Simulation summary

Compound & Symmetry & System & Method & Calculated band gap [eV] \\
\hline
ordered MoS₀.₇₅Se₀.₂₅Te & P3m1, No. 156 & under biaxial strain of +1.6% in the (0001) plane, other dimensions fixed & rVV10 & 0.00 \\